{"compound": "rhombohedral GdGa₂AlO₆ (gadolinium gallium aluminum oxide)", "space_group": "R3", "system": "+0.75% [0001] uniaxial strain", "method": "PBEsol", "mean atomic volume [A^3/atom]": 10.4}
{"compound": "orthorhombic TiRuNi₂Si₈ (titanium ruthenium nickel silicide)", "space_group": "Cmmm", "system": "P = 12 GPa", "method": "PBEsol", "mean atomic volume [A^3/atom]": 13.2}